DFT results

| compound | space group | functional | result |
|---|---|---|---|
| tetragonal Eu2CrO4 | I4/mmm, No. 139 | r2SCAN | net magnetic moment μ 0.00 Bohr magnetons per atom |
| tetragonal CuMgO2 | P4/mmm, No. 123 | r2SCAN+rVV10 | ρ_calc 5.03 g/cm³; cohesive energy per atom 4.51 eV per atom |
| tetragonal CeCo2B2N | I4/mmm, No. 139 | PBE | ρ_calc 7.60 g/cm³; energy above the convex hull of competing phases 8 meV/atom; cohesive energy per atom 6.13 eV per atom; DOS at E_F 0.94 per eV per atom |
| orthorhombic FeMoO(PO4) | Imma, No. 74 | r2SCAN+U | ρ_calc 4.53 g/cm³; energy above the convex hull of competing phases 21 meV/atom |
| rhombohedral CaAl2P2 | R-3m, No. 166 | r2SCAN | cell volume per atom 21.4 Å³ per atom |
| VMnP2 | Pmc21 | r2SCAN | cell volume per atom 13.5 Å³ per atom |
| hexagonal Ho2Tl | P63/mmc, No. 194 | PBE | formation energy per atom -0.26 eV per atom |
| hexagonal ScZrTe2 | P63/mmc, No. 194 | r2SCAN | formation energy per atom -1.15 eV per atom |